- gas-phase reaction LaCp3 + H2O → LaCp2(OH) + CpH: r2SCAN-D4//PBE0-D3(BJ) (remark: not checked against measurements; the saddle lies below the separated products; the barrier from the reactants' complex may be much higher) single-step enthalpy barrier at 298 K from separated reactants 12.1 kJ mol⁻¹
- vapor-phase ligand metathesis of IrCl(CO)$_3$ with Zn(C$_2$H$_5$)$_2$ giving Ir(C$_2$H$_5$)(CO)$_3$ and Zn(C$_2$H$_5$)Cl: PW6B95-D3(BJ)//ωB97X-D3(BJ) (remark: not checked against measurements) ΔH‡(298 K) relative to separated reactants on the singlet surface -16.7 kJ mol⁻¹
- gas-phase reaction ZnH(NEt2) → ZnH(NHEt) + C2H4: r2SCAN-D4//PBE0-D3(BJ) (remark: not checked against measurements) ΔH‡_298K for a single step 261.2 kJ mol⁻¹
- gas-phase protolysis Ru(EtCp)2 + N2H4 → Ru(NH2NH)(EtCp) + EtCpH, EtCpH: 1-ethylcyclopentadiene: PW6B95-D3(BJ)//ωB97X-D3(BJ) (remark: the same calculation in ωB97M-V missed its lab check on activation energies; the saddle lies below the separated products; part of the path wasn't followed, so the barrier may be higher) ΔH‡(298 K) relative to separated reactants on the singlet surface 201.3 kJ mol⁻¹
- gas-phase reaction Al(CH3)3 + cyclo[NHSiH2NHSiH2] → Al(NHSiH2NHSiH2CH3)(CH3)2, second reactant: a molecular model of a silazane ring of two Si; surface modeled: silicon nitride: PBE0-D3(BJ)//ωB97X-D3(BJ) (remark: not checked against measurements; a structure keeps a stray imaginary mode) ΔH‡(298 K) relative to separated reactants on the singlet surface -41.5 kJ mol⁻¹
- gas-phase reaction Hf(MeCp)2(CH3)2 + SiH3NHSiH3 → Hf(N(SiH3)2)(MeCp)2(CH3) + CH4, second reactant: a molecular model of an imide bridge; surface modeled: silicon nitride: PBE0-D3(BJ)//ωB97X-D3(BJ) (remark: not checked against measurements) ΔH‡(298 K) relative to separated reactants on the singlet surface 46.1 kJ mol⁻¹
- gas-phase reaction W(OMe)6 + H2O → W(OH)(OMe)5 + MeOH: ωB97M-V//PBE0-D3(BJ) (remark: not checked against measurements; the barrier from the reactants' complex may be much higher) single-step enthalpy barrier at 298 K from separated reactants 55.2 kJ mol⁻¹, one-step Gibbs activation energy at 298 K and 1 bar with respect to the free reactants 112 kJ mol⁻¹, one-step Gibbs activation energy at 500 K and 1 bar with respect to the free reactants 147 kJ mol⁻¹, one-step Gibbs activation energy at 700 K and 1 bar with respect to the free reactants 182 kJ mol⁻¹
- gas-phase reaction Hf(OEt)4 → HfH(OEt)3 + MeCHO: CCSD(T)//ωB97M-V (remark: not checked against measurements; the saddle lies below the separated products) ΔH‡_298K for a single step 210.7 kJ mol⁻¹
- gas-phase reaction HF + Si(OCH3)(OSiH3)3 → Si(OH)(OSiH3)3 + CH3F, second reactant: a molecular model of a methoxy group; surface modeled: silica: PW6B95-D3(BJ)//ωB97X-D3(BJ) (remark: not checked against measurements) ΔH‡(298 K) relative to separated reactants on the singlet surface 251.2 kJ mol⁻¹
- gas-phase reaction Si(nPr)(OMe)3 + NH3 → Si(NH2)(OMe)3 + C3H8: ωB97M(2)//PBE0-D3(BJ) (remark: not checked against measurements; the barrier from the reactants' complex may be much higher) single-step enthalpy barrier at 298 K from separated reactants 212.3 kJ mol⁻¹
- reaction TiF$_4$(g) + SiH$_3$N(CH$_3$)$_2$(g) → Ti(N(CH$_3$)$_2$)F$_3$(g) + SiH$_3$F(g) (ligand exchange): r2SCAN-D4//ωB97X-D3(BJ) (remark: not checked against measurements) ΔH‡(298 K) relative to separated reactants on the singlet surface -4.4 kJ mol⁻¹
- gas-phase abstraction reaction of H atoms with SiH$_3$Cl to give SiH$_3$ and HCl: r2SCAN-D4//ωB97X-D3(BJ) (remark: the same calculation in ωB97M-V missed its lab check on activation energies; a lower saddle may exist) activation enthalpy ΔH‡ at 298 K for the doublet pathway from isolated reactants 48.0 kJ mol⁻¹